Calculated properties

Formula  Symmetry  Case  Method  Remark  Result
Sc4Al3GaO12  #2  -  SevenNet-0 (machine-learned potential)  -  G_VRH 95.14 GPa; E_VRH 245.2 GPa; ν_VRH 0.288; polycrystalline longitudinal sound velocity 8.490 km s⁻¹; shear sound speed (polycrystalline) 4.630 km s⁻¹; Debye temperature Θ_D from the average sound velocity 719.1 K
ScCa2BiO6  R3  +1.12% shear strain between [0001] and [11-20]  DFT (r2SCAN)  -  static ε_r 16.3
Fe2CrCSn  #123  uniaxial strain ∥ [001]: +1.5%  PET-OMat-S (machine-learned potential)  -  lowest optical phonon frequency at Γ (imaginary shown as negative) 99.36 cm^-1
MgSnPAs  #24  -  DFT-PBEsol  doubtful  mean clamped-ion dielectric constant 10.62; mean phonon thermal conductivity κ_ph at a temperature of 300 K 9.184 W m⁻¹ K⁻¹; mean κ_lat of the monoisotopic crystal at T = 300 K 9.392 W m⁻¹ K⁻¹; polarization-averaged long-wavelength refractive index 3.259